PBE gives Cu1 Hf1 K1 S3 (space group Cmcm) a crystal density of 4.77 g cm⁻³, an E_hull (compound itself excluded from the hull) of -79 meV/atom and an E_coh of 4.61 eV atom⁻¹.
PBEsol predicts that Te6 Th2 Tl1 (space group Immm) has a crystal density of 7.69 g cm⁻³ and a density of states at the Fermi energy of 0.10 per eV per atom.
r2SCAN+rVV10 predicts that NaHoF4 (space group P3) has a crystal density of 6.30 g cm⁻³ and an E_hull (compound itself excluded from the hull) of -37 meV/atom.
PBE gives Cu1 Sc1 Zn2 (space group Fm-3m) a crystal density of 6.45 g cm⁻³, an E_hull (compound itself excluded from the hull) of 27 meV/atom, an E_coh of 2.73 eV atom⁻¹ and a density of states at the Fermi energy of 0.41 per eV per atom.
PBE gives La2 S1 (space group P-3m1) a crystal density of 5.28 g cm⁻³, an E_hull (compound itself excluded from the hull) of 163 meV/atom, an E_coh of 5.13 eV atom⁻¹ and a density of states at the Fermi energy of 0.70 per eV per atom.
r2SCAN+rVV10 predicts that Na3 Ni10 O20 (space group P-1) has a crystal density of 4.32 g cm⁻³, an E_hull (compound itself excluded from the hull) of 12 meV/atom and an E_coh of 4.49 eV atom⁻¹.
PBE gives Bi2 Cs1 Cu1 S4 (space group Cmc2_1) a crystal density of 5.59 g cm⁻³, an E_hull (compound itself excluded from the hull) of 23 meV/atom and an E_coh of 3.25 eV atom⁻¹.
r2SCAN predicts that Li1 Lu2 O4 Rb1 (space group R3m) has a crystal density of 7.32 g cm⁻³, an E_hull (compound itself excluded from the hull) of 42 meV/atom and an E_coh of 5.82 eV atom⁻¹.
r2SCAN+rVV10 gives Ag1 Bi2 Na5 (space group I-42d) a crystal density of 5.26 g cm⁻³, an E_hull (compound itself excluded from the hull) of 40 meV/atom, an E_coh of 2.12 eV atom⁻¹ and a density of states at the Fermi energy of 0.00 per eV per atom.
r2SCAN predicts that C1 O3 Pb1 (space group R-3c) has a crystal density of 5.97 g cm⁻³, an E_hull (compound itself excluded from the hull) of 34 meV/atom and an E_coh of 5.25 eV atom⁻¹. When C1 O3 Pb1 (Pnma) is measured, the cohesive energy is 2358.3 kJ/mol (298 K). When C1 O3 Pb1 (cerussite, Pnma) is measured, the density is 6.6 g/cm³ (average for mineral).
PBE predicts that GdS2 (space group P4/nmm) has a crystal density of 6.03 g cm⁻³, an E_hull (compound itself excluded from the hull) of 60 meV/atom, an E_coh of 4.96 eV atom⁻¹ and a density of states at the Fermi energy of 0.16 per eV per atom. In the lab, GdS2 (phase not stated) shows a density of 5.98 g/cm³ (x-ray).
r2SCAN+U predicts that Cl2 F2 K1 Mn1 (space group P4/mmm) has a crystal density of 2.77 g cm⁻³, an E_hull (compound itself excluded from the hull) of 36 meV/atom and a density of states at the Fermi energy of 0.14 per eV per atom.
r2SCAN+rVV10 predicts that Mo(OH)3 (space group P-1) has a crystal density of 4.24 g cm⁻³, an E_hull (compound itself excluded from the hull) of 69 meV/atom and an E_coh of 4.39 eV atom⁻¹.
r2SCAN+D4 predicts that (CNCl)3(CO2) (space group Pmm2) has a crystal density of 1.67 g cm⁻³ and an E_hull (compound itself excluded from the hull) of 348 meV/atom.
PBE gives L21 Co2MnSi a crystal density of 7.49 g cm⁻³, an E_hull (compound itself excluded from the hull) of -64 meV/atom, an E_coh of 5.06 eV atom⁻¹ and a density of states at the Fermi energy of 0.32 per eV per atom.
r2SCAN+rVV10 predicts that K1 Mo3 Te3 (space group P6_3/m) has a crystal density of 6.38 g cm⁻³, an E_hull (compound itself excluded from the hull) of -78 meV/atom and an E_coh of 4.35 eV atom⁻¹.
r2SCAN gives Mo1 Ni1 Si1 (space group Cmcm) a crystal density of 8.33 g cm⁻³, an E_hull (compound itself excluded from the hull) of -59 meV/atom, an E_coh of 5.50 eV atom⁻¹ and a density of states at the Fermi energy of 0.49 per eV per atom.
r2SCAN gives CaRhBi (space group Pnma) a crystal density of 8.43 g cm⁻³, an E_hull (compound itself excluded from the hull) of -18 meV/atom, an E_coh of 3.92 eV atom⁻¹ and a density of states at the Fermi energy of 0.51 per eV per atom.
r2SCAN+U predicts that low-temperature 2H-BaMnO3 has a crystal density of 5.79 g cm⁻³ and an E_hull (compound itself excluded from the hull) of -27 meV/atom. Measurements on BaMnO3 (β, hexagonal, P63/mmc) find a density of 6.07 g/cm³ (pycnometry).
r2SCAN+U gives tetragonal KCrF3 a crystal density of 3.35 g cm⁻³ and an E_hull (compound itself excluded from the hull) of 41 meV/atom.
r2SCAN gives tetragonal CsTcO4 a crystal density of 3.83 g cm⁻³, an E_hull (compound itself excluded from the hull) of 5 meV/atom and an E_coh of 4.91 eV atom⁻¹.
r2SCAN predicts that As1 Ir1 Li1 Rh1 (space group P4/nmm) has a crystal density of 12.19 g cm⁻³, an E_hull (compound itself excluded from the hull) of 115 meV/atom and a density of states at the Fermi energy of 0.37 per eV per atom.
PBE gives ZnSnF6 (space group R-3) a crystal density of 4.20 g cm⁻³, an E_hull (compound itself excluded from the hull) of -80 meV/atom and an E_coh of 3.82 eV atom⁻¹.
r2SCAN+U gives F2 O1 V1 (space group Cc) a crystal density of 3.55 g cm⁻³ and an E_hull (compound itself excluded from the hull) of -14 meV/atom. Experimentally, F2 O1 V1 (phase not stated) has a density of 3.396 g/cm³ (293 K, pycnometry).